Computed values

According to LAK on r²SCAN geometries, a Ga atom (neighbours O at 1.79, 1.82, 1.94 and 2.06 Å; nearest metal Ga at 2.90 Å; 2.28 Å from the defect) at an O vacancy (charge +2; the missing O was bonded to 2 Ga and 1 Zn; nearest metals Zn at 1.6 Å, Ga at 2.3 Å, Ga at 2.3 Å, Ga at 2.6 Å and Ga at 3.2 Å) in InGaZnO4 in the amorphous state (remark: such values missed their lab check; a learned potential made the glass) has a ⁷¹Ga NMR quadrupolar coupling parameter C_Q of 56.2 MHz and a ηQ of 0.74.
At the r2SCAN level, a Ga atom (bonded to 4 O; to 5 O without the defect; 3.14 Å from the defect) at an O vacancy holding two H (charge 0; as two H on metals; the missing O was bonded to 3 Ga; nearest metals Ga at 1.7 Å, Ga at 1.9 Å, Ga at 2.1 Å, Ga at 2.9 Å and Ga at 3.2 Å) in amorphous Ga2O3 (remark: such values missed their lab check; a learned potential made the glass) shows a ⁷¹Ga NMR quadrupolar coupling parameter C_Q of 21.6 MHz and a ηQ of 0.56.
At the HSE06 on r²SCAN geometries level, a Ga atom (bonded to 5 O; 2.39 Å from the defect) at an O vacancy holding two H (charge 0; as two H on metals; the missing O was bonded to 3 Ga; nearest metals Ga at 1.8 Å, Ga at 2.0 Å, Ga at 2.4 Å, Ga at 2.8 Å and Zn at 3.2 Å) in amorphous phase of In-Ga-Zn-O with 1:4:1 cation stoichiometry (remark: such values missed their lab check; a learned potential made the glass) shows a ⁷¹Ga NMR quadrupolar coupling parameter C_Q of 21.3 MHz.